Simulation summary

Q: What does DFT-r2SCAN give for Nb4Co3RuAl2 (space group C2) (remark: doubtful: the cell and its end members may not have kept one structure)?
A: The ΔH_mix relative to Nb2Co2Al (Immm) and Nb2Ru2Al (Immm) is -0.433 meV per atom.